Calculated properties

BaPdSiGe2 (space group I4mm); MACE-MPA-0 (machine-learned potential); shear modulus (Hill average) 31.22 GPa; Young's modulus (Hill average) 80.77 GPa; elastic constant C11 107.0 GPa; elastic constant C12 42.48 GPa; elastic constant C13 44.17 GPa; elastic constant C33 110.8 GPa
orthorhombic K<sub>2</sub>LiAlP<sub>2</sub> (space group No. 72), Cd substitutional on Li, 1 in 4; HSE06 hybrid DFT; calculated widest gap near the Fermi level 1.941 eV; calculated gap between filled and empty levels 0.000 eV
Ba2MnTe3 (space group Pnma), S substituting for Te (site 3 of 3), 1 in 24; r2SCAN meta-GGA (remark: not the ground state); lattice constant a 9.784 Å; lattice constant b 4.768 Å; lattice constant c 18.99 Å; mean distance from the doped site to its nearest neighbour 2.359 Å; change in volume per atom -0.976 %
tetragonal AgHg<sub>2</sub>BSe<sub>4</sub>(100) surface (space group No. 82), 14.4 Å film; r2SCAN+D4; electron affinity 5.17 eV
LiLuSTe (space group P3m1), (11-20) surface, 10.2 Å film; DFT-LDA; electron affinity 3.48 eV
orthorhombic AgIn<sub>5</sub>(010) surface (space group No. 65), 19.6 Å film; r2SCAN meta-GGA (remark: doubtful); density of states within about 0.2 eV of the Fermi level 0.360 states/eV per atom
orthorhombic NbWIr<sub>3</sub>Co<sub>3</sub> (space group No. 38), Mn substitutional on Co (site 2 of 2), 1 in 12; HSE12s; density of states within about 0.4 eV of the Fermi level 0.367 states/eV per atom; spin polarisation near the Fermi level 14.75 %; net spin moment of the cell 23.46 μB; largest spin moment on one atom 4.054 μB
orthorhombic BiSbS<sub>2</sub>I<sub>2</sub> (space group No. 31), two-dimensional crystal, 2 layers; r2SCAN+D3(BJ); electron affinity 3.94 eV
orthorhombic ZrCuGe (space group No. 62), Sc substitutional on Zr, 1 in 8; MACE-MPA-0 (machine-learned potential); substitution energy -0.10 eV
monoclinic HfZrS<sub>2</sub>Se<sub>2</sub> (space group No. 8), two-dimensional crystal, 2 layers; HSE06+D3; cleavage energy 0.24 J/m2
CoPdNi2 (space group P4/mmm), (110) surface, 3.6 Å film; GGA-PBEsol; density of states within about 0.2 eV of the Fermi level 1.410 states/eV per atom; largest spin moment on one atom 1.955 μB
CaY8 (space group I4/mmm), (110) surface, 22.6 Å film; HSE06 hybrid DFT; calculated band gap 0.00 eV
rhombohedral Mn<sub>3</sub>Sn<sub>2</sub>S<sub>2</sub> (space group No. 166), neutral missing Mn atom, 28-atom cell, from the pure elements; GGA-PBEsol; formation energy 1.33 eV
Mg2HgZn2Se5 (space group I-4m2); GGA-PBEsol; bulk modulus 55 GPa
orthorhombic La<sub>2</sub>Fe<sub>2</sub>CoPtB<sub>4</sub> (space group No. 21); HSE06 hybrid DFT; calculated band gap 0.00 eV
VSnS4 (space group Pmn21), sheet, 2 layers; r2SCAN+D3(BJ); spin polarisation near the Fermi level 94.45 %; largest spin moment on one atom 1.138 μB
orthorhombic MgCd<sub>2</sub>Y<sub>3</sub>Au<sub>2</sub>Ag (space group No. 38); GGA-PBEsol; bulk modulus 82 GPa
tetragonal HfSnO<sub>4</sub> (space group No. 141); mBEEF; electron effective mass 0.39 m_e
cubic Sc<sub>2</sub>RuNi (space group No. 225), neutral missing Ni atom, 32-atom cell, from the pure elements; r2SCAN meta-GGA; formation energy 1.52 eV
TiNbAlN (space group P-6m2), neutral Ti interstitial, 32-atom cell, from the pure elements; GGA-PBEsol; formation energy 3.81 eV
monoclinic BaSrCrO<sub>4</sub>(010) surface (space group No. 11), 8.7 Å film; HISS; electron affinity 1.84 eV
Ca2MgZn3 (space group R-3m); r2SCAN meta-GGA; lattice constant a 5.685 Å; lattice constant c 13.80 Å
B2 cobalt aluminide (space group No. 221), Ge substitutional on Co, 1 in 16; DFT-LDA (remark: doubtful: it includes the strain energy of another functional's geometry); substitution energy 2.93 eV
tetragonal HfZrNb<sub>2</sub>Si<sub>2</sub>(100) surface (space group No. 107), 5.7 Å film; r2SCAN+SOC; work function 3.91 eV